Calculated properties

[DFT (r2SCAN)] rutile GeO2, Os(Ge) defect, most stable geometry for each charge state (remark: not checked against measurements): relaxation volume (charge +2, Fermi level at the valence band top) = 5.1 Å³, relaxation volume (charge +2, Fermi level at the conduction band bottom) = 21.6 Å³, slope of the formation energy with tensile biaxial strain in the (001) plane (charge +2, Fermi level at the valence band top) = -26 meV/%, slope of the formation energy with tensile strain under uniaxial stress along [100] (charge +2, Fermi level at the valence band top) = -7 meV/%
[DD-r²SCAN] diamond cubic Si in Fd-3m, Ga on Si's site next to Te on Si's site, in its lowest form at each charge: relaxation volume (charge +1, Fermi level at the valence band top) = 15.8 Å³, relaxation volume (charge +1, Fermi level at the conduction band bottom) = 13.0 Å³, slope of the formation energy with tensile biaxial strain in the (001) plane (charge +1, Fermi level at the valence band top) = -123 meV/%, slope of the formation energy with tensile strain under uniaxial stress along [110] (charge +1, Fermi level at the valence band top, minimum over orientations) = -60 meV/%, slope of the formation energy with tensile strain under uniaxial stress along [110] (charge +1, Fermi level at the valence band top, maximum over orientations) = -56 meV/%
[DFT (r2SCAN)] 4H-SiC in P6_3mc, no. 186, nearest-neighbor P(Si)–C(Si) pair, most stable geometry for each charge state (remark: not checked against measurements): relaxation volume (charge +1, Fermi level at the valence band top) = -12.1 Å³, relaxation volume (charge +1, Fermi level at the conduction band bottom) = -11.8 Å³, slope of the formation energy with tensile biaxial strain in the (001) plane (charge +1, Fermi level at the valence band top) = 282 meV/%, slope of the formation energy with tensile strain under uniaxial stress along [100] (charge +1, Fermi level at the valence band top, minimum over orientations) = 107 meV/%, slope of the formation energy with tensile strain under uniaxial stress along [100] (charge +1, Fermi level at the valence band top, maximum over orientations) = 121 meV/%
[DD-r²SCAN] wurtzite ZnO in P63mc, Na on Zn's site next to Na on Zn's site, in its lowest form at each charge (remark: not checked against measurements): relaxation volume (charge -1, Fermi level at the valence band top) = 11.4 Å³, relaxation volume (charge -1, Fermi level at the conduction band bottom) = 8.9 Å³, slope of the formation energy with tensile biaxial strain in the (001) plane (charge -1, Fermi level at the valence band top) = -145 meV/%, slope of the formation energy with tensile strain under uniaxial stress along [100] (charge -1, Fermi level at the valence band top) = -40 meV/%
[DFT (r2SCAN)] ZB InP, nearest-neighbor P(In)–C(P) pair, most stable geometry for each charge state: relaxation volume (charge +1, Fermi level at the valence band top) = -41.1 Å³, relaxation volume (charge +1, Fermi level at the conduction band bottom) = -27.4 Å³, slope of the formation energy with tensile biaxial strain in the (001) plane (charge +1, Fermi level at the valence band top) = 159 meV/%, slope of the formation energy with tensile strain under uniaxial stress along [110] (charge +1, Fermi level at the valence band top, minimum over orientations) = 70 meV/%, slope of the formation energy with tensile strain under uniaxial stress along [110] (charge +1, Fermi level at the valence band top, maximum over orientations) = 88 meV/%
[DD-r²SCAN] 3C-GaP, nearest-neighbor V(P)–Te(P) pair, most stable geometry for each charge state (remark: not checked against measurements): relaxation volume (charge +2, Fermi level at the valence band top) = 11.7 Å³, relaxation volume (charge +2, Fermi level at the conduction band bottom) = 6.0 Å³, slope of the formation energy with tensile biaxial strain in the (001) plane (charge +2, Fermi level at the valence band top, minimum over orientations) = -102 meV/%, slope of the formation energy with tensile biaxial strain in the (001) plane (charge +2, Fermi level at the valence band top, maximum over orientations) = -25 meV/%, slope of the formation energy with tensile strain under uniaxial stress along [110] (charge +2, Fermi level at the valence band top, minimum over orientations) = -64 meV/%, slope of the formation energy with tensile strain under uniaxial stress along [110] (charge +2, Fermi level at the valence band top, maximum over orientations) = 40 meV/%
[DFT (r2SCAN)] zinc-blende ZnSe, nearest-neighbor H(i)–V(Se) pair, most stable geometry for each charge state (remark: not checked against measurements): relaxation volume (charge -1, Fermi level at the valence band top) = -18.5 Å³, relaxation volume (charge -1, Fermi level at the conduction band bottom) = -29.0 Å³, slope of the formation energy with tensile biaxial strain in the (001) plane (charge -1, Fermi level at the valence band top, minimum over orientations) = 11 meV/%, slope of the formation energy with tensile biaxial strain in the (001) plane (charge -1, Fermi level at the valence band top, maximum over orientations) = 165 meV/%, slope of the formation energy with tensile strain under uniaxial stress along [110] (charge -1, Fermi level at the valence band top, minimum over orientations) = 6 meV/%, slope of the formation energy with tensile strain under uniaxial stress along [110] (charge -1, Fermi level at the valence band top, maximum over orientations) = 85 meV/%
[hybrid DFT (HSE06)] rutile SnO2, nearest-neighbor Sb(Sn)–In(Sn) pair, most stable geometry for each charge state (remark: not checked against measurements): relaxation volume (charge 0) = 1.3 Å³, slope of the formation energy with tensile biaxial strain in the (001) plane (charge 0) = -14 meV/%, slope of the formation energy with tensile strain under uniaxial stress along [100] (charge 0) = -3 meV/%
[DFT (r2SCAN)] hexagonal V2AlC in P6_3/mmc, no. 194, O(i) defect, O at its preferred site, with 3 Al and 2 V in its coordination shell (remark: rough, from a coarse k-mesh): relaxation volume = 3.7 Å³
[hybrid DFT (HSE06)] β-Si3N4, nearest-neighbor Mg(Si)–C(Si) pair, most stable geometry for each charge state (remark: not checked against measurements): relaxation volume (charge -2, Fermi level at the valence band top) = 5.2 Å³, relaxation volume (charge -2, Fermi level at the conduction band bottom) = 0.8 Å³, slope of the formation energy with tensile biaxial strain in the (001) plane (charge -2, Fermi level at the valence band top) = -181 meV/%, slope of the formation energy with tensile strain under uniaxial stress along [100] (charge -2, Fermi level at the valence band top, minimum over orientations) = -153 meV/%, slope of the formation energy with tensile strain under uniaxial stress along [100] (charge -2, Fermi level at the valence band top, maximum over orientations) = 71 meV/%
[DD-r²SCAN] sapphire (Al2O3), nearest-neighbor Hf(Al)–Cl(O) pair, most stable geometry for each charge state (remark: not checked against measurements): relaxation volume (charge +1, Fermi level at the valence band top) = 21.9 Å³, relaxation volume (charge +1, Fermi level at the conduction band bottom) = 29.9 Å³
[DD-r²SCAN] cubic Y2O3, nearest-neighbor Zr(Y)–Al(Y) pair, most stable geometry for each charge state (remark: not checked against measurements): relaxation volume (charge +2, Fermi level at the valence band top) = -18.2 Å³, relaxation volume (charge +2, Fermi level at the conduction band bottom) = -8.9 Å³
[DFT (r2SCAN)] cubic ScAl in Pm-3m, no. 221, He bound to the Sc vacancy, He coordinated by 8 Al and 6 Sc (remark: rough, from a coarse k-mesh): relaxation volume = -5.0 Å³
[hybrid DFT (HSE06)] wurtzite GaN, nearest-neighbor Zn(Ga)–Ca(Ga) pair, most stable geometry for each charge state (remark: the pair may not be bound; not checked against measurements): relaxation volume (charge -2, Fermi level at the valence band top) = 13.7 Å³, relaxation volume (charge -2, Fermi level at the conduction band bottom) = 1.5 Å³, slope of the formation energy with tensile biaxial strain in the (001) plane (charge -2, Fermi level at the valence band top) = -256 meV/%, slope of the formation energy with tensile strain under uniaxial stress along [100] (charge -2, Fermi level at the valence band top, minimum over orientations) = -89 meV/%, slope of the formation energy with tensile strain under uniaxial stress along [100] (charge -2, Fermi level at the valence band top, maximum over orientations) = -83 meV/%
[DD-r²SCAN] rhombohedral LaAlO3 in R-3c, no. 167, nearest-neighbor Mg(Al)–Ca(La) pair, most stable geometry for each charge state (remark: rough, as the host's stress is far from linear; not checked against measurements): relaxation volume (charge 0) = 7.6 Å³, slope of the formation energy with tensile biaxial strain in the (001) plane (charge 0) = -110 meV/%, slope of the formation energy with tensile strain under uniaxial stress along [100] (charge 0, minimum over orientations) = -97 meV/%, slope of the formation energy with tensile strain under uniaxial stress along [100] (charge 0, maximum over orientations) = 44 meV/%
[DD-r²SCAN] zinc-blende ZnS in F-43m, no. 216, nearest-neighbor V(S)–Ag(Zn) pair, most stable geometry for each charge state (remark: not checked against measurements): relaxation volume (charge +1, Fermi level at the valence band top) = 21.0 Å³, relaxation volume (charge +1, Fermi level at the conduction band bottom) = 30.9 Å³, slope of the formation energy with tensile biaxial strain in the (001) plane (charge +1, Fermi level at the valence band top) = -84 meV/%, slope of the formation energy with tensile strain under uniaxial stress along [110] (charge +1, Fermi level at the valence band top, minimum over orientations) = -58 meV/%, slope of the formation energy with tensile strain under uniaxial stress along [110] (charge +1, Fermi level at the valence band top, maximum over orientations) = -27 meV/%
[DFT (r2SCAN)] monoclinic ZrO2, nearest-neighbor Nb(Zr)–La(Zr) pair, most stable geometry for each charge state (remark: the pair may not be bound; not checked against measurements): relaxation volume (charge -2, Fermi level at the valence band top) = 16.0 Å³, relaxation volume (charge -2, Fermi level at the conduction band bottom) = 15.8 Å³
[hybrid DFT (HSE06)] sphalerite-type CdTe, V(Te) defect, most stable geometry for each charge state (remark: not checked against measurements): relaxation volume (charge +2, Fermi level at the valence band top) = 38.1 Å³, relaxation volume (charge +2, Fermi level at the conduction band bottom) = 65.6 Å³, slope of the formation energy with tensile biaxial strain in the (001) plane (charge +2, Fermi level at the valence band top) = -66 meV/%, slope of the formation energy with tensile strain under uniaxial stress along [110] (charge +2, Fermi level at the valence band top) = -33 meV/%
[hybrid DFT (HSE06)] c-BN, Sn(i) defect, at the lowest point of the migration energy curve (remark: a rival form or path lies close; not checked against measurements): relaxation volume (charge +2, Fermi level at the valence band top) = 26.4 Å³, relaxation volume (charge +2, Fermi level at the conduction band bottom) = 27.5 Å³
[DD-r²SCAN] hexagonal La2O3, nearest-neighbor Sr(La)–F(O) pair, most stable geometry for each charge state (remark: the pair may not be bound; not checked against measurements): relaxation volume (charge -2, Fermi level at the valence band top) = 6.1 Å³, relaxation volume (charge -2, Fermi level at the conduction band bottom) = 5.2 Å³, slope of the formation energy with tensile biaxial strain in the (001) plane (charge -2, Fermi level at the valence band top) = -150 meV/%, slope of the formation energy with tensile strain under uniaxial stress along [100] (charge -2, Fermi level at the valence band top, minimum over orientations) = -32 meV/%, slope of the formation energy with tensile strain under uniaxial stress along [100] (charge -2, Fermi level at the valence band top, maximum over orientations) = -27 meV/%
[DFT (PBEsol)] wurtzite BeO, nearest-neighbor V(Be)–Cd(Be) pair, at the lowest point of the migration energy curve (remark: a rival form or path lies close; not checked against measurements): relaxation volume (charge -2, Fermi level at the valence band top) = 19.2 Å³, relaxation volume (charge -2, Fermi level at the conduction band bottom) = 3.8 Å³
[HSEsol] HfSiO4 in I41/amd, B on Si's site next to F on O's site, in its lowest form at each charge (remark: not checked against measurements): relaxation volume (charge +1, Fermi level at the valence band top) = -2.5 Å³, relaxation volume (charge +1, Fermi level at the conduction band bottom) = 1.1 Å³
[RPBE] body-centered cubic Nb, nearest-neighbor V(Nb)–Pd(Nb) pair, at the lowest point of the migration energy curve (remark: the same calculation in PBEsol missed its lab check): relaxation volume = -11.1 Å³
[DFT (r2SCAN)] diamond-cubic Ge in Fd-3m, Rh on Ge's site, in its lowest form at each charge (remark: the spin is unsure): relaxation volume (charge -1, Fermi level at the valence band top) = -3.9 Å³, relaxation volume (charge -1, Fermi level at the conduction band bottom) = -11.4 Å³, slope of the formation energy with tensile biaxial strain in the (001) plane (charge -1, Fermi level at the valence band top, minimum over orientations) = -47 meV/%, slope of the formation energy with tensile biaxial strain in the (001) plane (charge -1, Fermi level at the valence band top, maximum over orientations) = 58 meV/%, slope of the formation energy with tensile strain under uniaxial stress along [110] (charge -1, Fermi level at the valence band top, minimum over orientations) = -104 meV/%, slope of the formation energy with tensile strain under uniaxial stress along [110] (charge -1, Fermi level at the valence band top, maximum over orientations) = 58 meV/%
[DFT (r2SCAN)] tetragonal MoSi2 in I4/mmm, no. 139, O(i) defect, O at its preferred site, with 2 Si and 2 Mo in its coordination shell (remark: rough, from a coarse k-mesh): relaxation volume = 10.5 Å³
[hybrid DFT (HSE06)] rock-salt MgO, nearest-neighbor V(Mg)–Li(Mg) pair, at the lowest point of the migration energy curve (remark: the pair may not be bound; a rival form or path lies close; not checked against measurements): relaxation volume (charge -3, Fermi level at the valence band top) = 7.1 Å³, relaxation volume (charge -3, Fermi level at the conduction band bottom) = -23.8 Å³
[DD-r²SCAN] HfO2 in Pca21, La on Hf's site next to interstitial H, in its lowest form at each charge (remark: not checked against measurements): relaxation volume (charge 0) = 14.9 Å³, slope of the formation energy with tensile biaxial strain in the (001) plane (charge 0) = -311 meV/%, slope of the formation energy with tensile strain under uniaxial stress along [100] (charge 0) = -93 meV/%
[hybrid DFT (HSE06)] ordered Hf0.5Zr0.5O2 in Pc, no. 7, nearest-neighbor H(i)–La(Zr) pair, alloy with ordered site occupancies, energetically preferred defect structure taken separately for each charge (remark: not checked against measurements): relaxation volume (charge 0) = 14.5 Å³, slope of the formation energy with tensile biaxial strain in the (001) plane (charge 0) = -276 meV/%, slope of the formation energy with tensile strain under uniaxial stress along [100] (charge 0) = -81 meV/%
[DFT (r2SCAN)] orthorhombic Al3Ni in Pnma, no. 62, nearest-neighbor V(Al)–N(i) pair, Al vacancy at Wyckoff 8d (remark: only metastable, as the same atoms are lower as a pair): relaxation volume (192-site supercell) = 1.0 Å³, distance from the defect atom to the nearest Al atom = 1.85 Å, distance from the N defect atom to the center of the vacant site = 2.52 Å, Bader charge of the N defect atom = -2.43 e
[hybrid DFT (HSE06)] wurtzite AlN, nearest-neighbor V(N)–Ca(Al) pair, most stable geometry for each charge state (remark: not checked against measurements): relaxation volume (charge +1, Fermi level at the valence band top) = 11.2 Å³, relaxation volume (charge +1, Fermi level at the conduction band bottom) = 18.2 Å³, slope of the formation energy with tensile biaxial strain in the (001) plane (charge +1, Fermi level at the valence band top) = -196 meV/%, slope of the formation energy with tensile strain under uniaxial stress along [100] (charge +1, Fermi level at the valence band top, minimum over orientations) = -80 meV/%, slope of the formation energy with tensile strain under uniaxial stress along [100] (charge +1, Fermi level at the valence band top, maximum over orientations) = -49 meV/%
[DD-r²SCAN] cubic CaF2 in Fm-3m, no. 225, nearest-neighbor La(Ca)–La(Ca) pair, most stable geometry for each charge state (remark: not checked against measurements): relaxation volume (charge +1, Fermi level at the valence band top) = 21.8 Å³, relaxation volume (charge +1, Fermi level at the conduction band bottom) = 33.1 Å³
[DD-r²SCAN] orthorhombic Si2N2O in Cmc2_1, no. 36, nearest-neighbor O(N)–Al(Si) pair, most stable geometry for each charge state (remark: not checked against measurements): relaxation volume (charge 0) = 2.9 Å³, slope of the formation energy with tensile biaxial strain in the (001) plane (charge 0) = -56 meV/%, slope of the formation energy with tensile strain under uniaxial stress along [100] (charge 0) = -41 meV/%